Simulation summary

At the PBEsol level, the (001) surface of Cs2PuO2Cl4 [C2/m] (11.8 Å film) shows a magnetic moment of 0.22 μB per atom.

At the r2SCAN level, Sr2Pd2Au2As2BiSb [Imma] shows an E_f of -0.65 eV atom⁻¹.

At the r2SCAN level, a neutral magnesium antisite on the antimony site in BaMg2Sb2 [C2/c] (40-atom host supercell, chemical potentials taken from the elemental phases) shows an E_f of 3.77 eV.

According to LDA, a neutral native fluorine interstitial in elpasolite-type K2LiFeF6 (30-atom host supercell, chemical potentials taken from the elemental phases) (remark: doubtful: it includes the strain energy of another functional's geometry) has an E_f of -0.09 eV.

At the HSE06 level, a neutral gallium vacancy defect (site 5 of 7) in Ga7P2As5 [Cm] (28-atom host supercell, chemical potentials taken from the elemental phases) (remark: doubtful: it includes the strain energy of another functional's geometry) shows an E_f of 4.29 eV.

At the r2SCAN level, Sc3VO6 [R3] shows a magnetic moment of 0.20 μB per atom.

According to PBEsol, cadmium substituting for copper in Ag3CuF8 [R-3m] (1 out of 4) (remark: doubtful: the moment doesn't fit the electron count, so bands are partly filled on this k-mesh) has a calculated HOMO-LUMO gap of 0.000 eV.

At the SevenNet-0 (machine-learned potential) level, the (010) surface of Sr2PtZn [P21/m] (8.8 Å film) shows a specific surface energy of 0.44 J m-2.